[PBEsol, quasi-harmonic to first order] ordered Hg0.5Zn0.5Te [I-42d]: mean linear thermal expansion at 300 K by PBEsol = 7.6 10⁻⁶/K, mean linear thermal expansion from 300 to 1000 K by PBEsol = 7.9 10⁻⁶/K, mean Grüneisen parameter at 300 K by PBEsol = 0.79, thermal pressure coefficient at 300 K by PBEsol = 1.03 MPa/K
[PBEsol, quasi-harmonic to first order] Li10Ca2O7 [P-3m1]: mean linear thermal expansion at 300 K by PBEsol = 20.3 10⁻⁶/K, mean Grüneisen parameter at 300 K by PBEsol = 1.57
[PBEsol, quasi-harmonic to first order] OsTa3 [Pm-3n]: mean linear thermal expansion at 300 K by PBEsol = 5.3 10⁻⁶/K, mean linear thermal expansion from 300 to 1000 K by PBEsol = 5.5 10⁻⁶/K, mean Grüneisen parameter at 300 K by PBEsol = 1.72
[PBEsol, quasi-harmonic to first order] Sc2S3-type lutetium(III) selenide: mean linear thermal expansion at 300 K by PBEsol = 10.8 10⁻⁶/K, mean linear thermal expansion from 300 to 1000 K by PBEsol = 11.1 10⁻⁶/K, mean Grüneisen parameter at 300 K by PBEsol = 0.96, thermal pressure coefficient at 300 K by PBEsol = 1.47 MPa/K
[PBEsol, quasi-harmonic to first order] Ba2ClF3 [P4/nmm]: mean linear thermal expansion at 300 K by PBEsol = 21.2 10⁻⁶/K, mean Grüneisen parameter at 300 K by PBEsol = 1.79, thermal expansion along a at 300 K by PBEsol = 22.0 10⁻⁶/K, thermal expansion along b at 300 K by PBEsol = 22.0 10⁻⁶/K, thermal expansion along c at 300 K by PBEsol = 19.8 10⁻⁶/K
[PBEsol, quasi-harmonic to first order] CuYSi [P63/mmc]: mean linear thermal expansion at 300 K by PBEsol = 8.8 10⁻⁶/K, mean linear thermal expansion from 300 to 1000 K by PBEsol = 9.6 10⁻⁶/K, mean Grüneisen parameter at 300 K by PBEsol = 1.18, thermal pressure coefficient at 300 K by PBEsol = 2.52 MPa/K, thermal expansion along a at 300 K by PBEsol = 12.0 10⁻⁶/K, thermal expansion along b at 300 K by PBEsol = 12.0 10⁻⁶/K
[PBEsol, quasi-harmonic to first order] cubic tin monotelluride: mean linear thermal expansion at 300 K by PBEsol = 19.8 10⁻⁶/K, mean Grüneisen parameter at 300 K by PBEsol = 2.11, thermal pressure coefficient at 300 K by PBEsol = 2.76 MPa/K [measured: linear thermal expansion coefficient 21.3 10⁻⁶/K (298 K)]
[PBEsol, quasi-harmonic to first order] Rh4FeSc2SiB2 [P4/mbm]: mean linear thermal expansion at 300 K by PBEsol = 8.2 10⁻⁶/K, mean linear thermal expansion from 300 to 1000 K by PBEsol = 9.2 10⁻⁶/K, mean Grüneisen parameter at 300 K by PBEsol = 1.91, thermal pressure coefficient at 300 K by PBEsol = 5.57 MPa/K
[PBEsol, quasi-harmonic to first order] Ba3AsI3 [I4132]: mean linear thermal expansion at 300 K by PBEsol = 17.1 10⁻⁶/K, mean linear thermal expansion from 300 to 1000 K by PBEsol = 17.3 10⁻⁶/K, mean Grüneisen parameter at 300 K by PBEsol = 0.85, thermal pressure coefficient at 300 K by PBEsol = 0.77 MPa/K
[PBEsol, quasi-harmonic to first order] HfLi2TeO6 [R3]: mean linear thermal expansion at 300 K by PBEsol = 10.8 10⁻⁶/K, mean linear thermal expansion from 300 to 1000 K by PBEsol = 13.0 10⁻⁶/K, mean Grüneisen parameter at 300 K by PBEsol = 1.41, thermal pressure coefficient at 300 K by PBEsol = 4.10 MPa/K
[PBEsol, quasi-harmonic to first order] KLaF4 [P4/mmm]: mean linear thermal expansion at 300 K by PBEsol = 22.5 10⁻⁶/K, mean Grüneisen parameter at 300 K by PBEsol = 1.58, thermal pressure coefficient at 300 K by PBEsol = 3.51 MPa/K, thermal expansion along a at 300 K by PBEsol = 15.5 10⁻⁶/K, thermal expansion along b at 300 K by PBEsol = 15.5 10⁻⁶/K, thermal expansion along c at 300 K by PBEsol = 36.5 10⁻⁶/K
[PBEsol, quasi-harmonic to first order] Ag2BaGeS4 [I-42m]: mean linear thermal expansion at 300 K by PBEsol = 11.4 10⁻⁶/K, mean linear thermal expansion from 300 to 1000 K by PBEsol = 12.0 10⁻⁶/K, mean Grüneisen parameter at 300 K by PBEsol = 0.98
[PBEsol, quasi-harmonic to first order] Al3Pd2La [C2/m]: mean linear thermal expansion at 300 K by PBEsol = 11.6 10⁻⁶/K, mean linear thermal expansion from 300 to 1000 K by PBEsol = 12.3 10⁻⁶/K, mean Grüneisen parameter at 300 K by PBEsol = 1.70, thermal pressure coefficient at 300 K by PBEsol = 3.55 MPa/K
[PBEsol, quasi-harmonic to first order] Ti7Hf6B16 [Imm2]: mean linear thermal expansion at 300 K by PBEsol = 5.7 10⁻⁶/K, mean linear thermal expansion from 300 to 1000 K by PBEsol = 7.2 10⁻⁶/K, mean Grüneisen parameter at 300 K by PBEsol = 1.32
[PBEsol, quasi-harmonic to first order] MgB2C2 [Pnnm]: mean linear thermal expansion at 300 K by PBEsol = 7.4 10⁻⁶/K, mean Grüneisen parameter at 300 K by PBEsol = 1.10, thermal pressure coefficient at 300 K by PBEsol = 2.52 MPa/K, thermal expansion along a at 300 K by PBEsol = 20.0 10⁻⁶/K, thermal expansion along b at 300 K by PBEsol = 1.3 10⁻⁶/K, thermal expansion along c at 300 K by PBEsol = 1.0 10⁻⁶/K
[PBEsol, quasi-harmonic to first order] KGaTeO5 [P-1]: mean linear thermal expansion at 300 K by PBEsol = 14.2 10⁻⁶/K, mean linear thermal expansion from 300 to 1000 K by PBEsol = 15.6 10⁻⁶/K, mean Grüneisen parameter at 300 K by PBEsol = 1.00
[PBEsol, quasi-harmonic to first order] FeAl3 [P42/mnm]: mean linear thermal expansion at 300 K by PBEsol = 7.2 10⁻⁶/K, mean linear thermal expansion from 300 to 1000 K by PBEsol = 8.2 10⁻⁶/K, mean Grüneisen parameter at 300 K by PBEsol = 1.05, thermal pressure coefficient at 300 K by PBEsol = 2.46 MPa/K [measured: FeAl3 (C2/m): linear thermal expansion coefficient 11.4 10⁻⁶/K (293 K)]
[PBEsol, quasi-harmonic to first order] PbPt7PdRu [I4/mmm]: mean linear thermal expansion at 300 K by PBEsol = 10.2 10⁻⁶/K, mean linear thermal expansion from 300 to 1000 K by PBEsol = 10.6 10⁻⁶/K, mean Grüneisen parameter at 300 K by PBEsol = 2.73, thermal pressure coefficient at 300 K by PBEsol = 7.25 MPa/K
[PBEsol, quasi-harmonic to first order] α-MgLiP: mean linear thermal expansion at 300 K by PBEsol = 14.9 10⁻⁶/K, mean linear thermal expansion from 300 to 1000 K by PBEsol = 16.6 10⁻⁶/K, mean Grüneisen parameter at 300 K by PBEsol = 1.20, thermal pressure coefficient at 300 K by PBEsol = 2.39 MPa/K
[PBEsol, quasi-harmonic to first order] AcKPoTe [P-6m2]: mean linear thermal expansion at 300 K by PBEsol = 19.4 10⁻⁶/K, mean Grüneisen parameter at 300 K by PBEsol = 1.35
[PBEsol, quasi-harmonic to first order] tungsten dioxide (WO2) [P21]: mean linear thermal expansion at 300 K by PBEsol = 3.4 10⁻⁶/K, mean linear thermal expansion from 300 to 1000 K by PBEsol = 4.4 10⁻⁶/K, mean Grüneisen parameter at 300 K by PBEsol = 0.87 [measured: WO2 (P21/c): linear thermal expansion coefficient 2.6 10⁻⁶/K (293 K)]
[PBEsol, quasi-harmonic to first order] In3Hf4 [P6/mmm]: mean linear thermal expansion at 300 K by PBEsol = 9.9 10⁻⁶/K, mean linear thermal expansion from 300 to 1000 K by PBEsol = 10.2 10⁻⁶/K, mean Grüneisen parameter at 300 K by PBEsol = 1.74, thermal expansion along a at 300 K by PBEsol = 9.0 10⁻⁶/K, thermal expansion along b at 300 K by PBEsol = 9.0 10⁻⁶/K, thermal expansion along c at 300 K by PBEsol = 11.8 10⁻⁶/K
[PBEsol, quasi-harmonic to first order] Be2NiCo [Fm-3m]: mean linear thermal expansion at 300 K by PBEsol = 9.4 10⁻⁶/K, mean linear thermal expansion from 300 to 1000 K by PBEsol = 11.4 10⁻⁶/K, mean Grüneisen parameter at 300 K by PBEsol = 1.51
[PBEsol, quasi-harmonic to first order] BeTa2GdB5 [P63/mmc]: mean linear thermal expansion at 300 K by PBEsol = 5.5 10⁻⁶/K, mean linear thermal expansion from 300 to 1000 K by PBEsol = 7.1 10⁻⁶/K, mean Grüneisen parameter at 300 K by PBEsol = 1.41
[PBEsol, quasi-harmonic to first order] AlIrHf [Pnma]: mean linear thermal expansion at 300 K by PBEsol = 6.6 10⁻⁶/K, mean linear thermal expansion from 300 to 1000 K by PBEsol = 7.1 10⁻⁶/K, mean Grüneisen parameter at 300 K by PBEsol = 1.49
[PBEsol, quasi-harmonic to first order] TiPt [Pnma] (remark: relaxed again to an a axis 11% shorter than its try's): mean linear thermal expansion at 300 K by PBEsol = 7.2 10⁻⁶/K, mean linear thermal expansion from 300 to 1000 K by PBEsol = 7.3 10⁻⁶/K, mean Grüneisen parameter at 300 K by PBEsol = 1.50, thermal pressure coefficient at 300 K by PBEsol = 3.91 MPa/K
[PBEsol, quasi-harmonic to first order] thallium tantalum selenide (Tl3TaSe4) [I-43m]: mean linear thermal expansion at 300 K by PBEsol = 26.4 10⁻⁶/K, mean Grüneisen parameter at 300 K by PBEsol = 1.42, thermal pressure coefficient at 300 K by PBEsol = 1.91 MPa/K
[PBEsol, quasi-harmonic to first order] SnPd2Th2 [P4/mbm]: mean linear thermal expansion at 300 K by PBEsol = 10.3 10⁻⁶/K, mean linear thermal expansion from 300 to 1000 K by PBEsol = 10.6 10⁻⁶/K, mean Grüneisen parameter at 300 K by PBEsol = 2.01, thermal pressure coefficient at 300 K by PBEsol = 3.57 MPa/K
[PBEsol, quasi-harmonic to first order] E-phase NiTiSi: mean linear thermal expansion at 300 K by PBEsol = 8.3 10⁻⁶/K, mean linear thermal expansion from 300 to 1000 K by PBEsol = 9.4 10⁻⁶/K, mean Grüneisen parameter at 300 K by PBEsol = 1.63, thermal pressure coefficient at 300 K by PBEsol = 4.57 MPa/K
[PBEsol, quasi-harmonic to first order] V3RuP4 [Cmce]: mean linear thermal expansion at 300 K by PBEsol = 8.3 10⁻⁶/K, mean linear thermal expansion from 300 to 1000 K by PBEsol = 9.4 10⁻⁶/K, mean Grüneisen parameter at 300 K by PBEsol = 1.71
[PBEsol, quasi-harmonic to first order] delafossite silver aluminum oxide [R-3m]: mean linear thermal expansion at 300 K by PBEsol = 8.0 10⁻⁶/K, mean linear thermal expansion from 300 to 1000 K by PBEsol = 9.7 10⁻⁶/K, mean Grüneisen parameter at 300 K by PBEsol = 1.39, thermal pressure coefficient at 300 K by PBEsol = 3.87 MPa/K
[PBEsol, quasi-harmonic to first order] InCdRhLi2 [R-3m]: mean linear thermal expansion at 300 K by PBEsol = 17.7 10⁻⁶/K, mean Grüneisen parameter at 300 K by PBEsol = 1.52, thermal expansion along a at 300 K by PBEsol = 15.6 10⁻⁶/K, thermal expansion along b at 300 K by PBEsol = 15.6 10⁻⁶/K, thermal expansion along c at 300 K by PBEsol = 21.7 10⁻⁶/K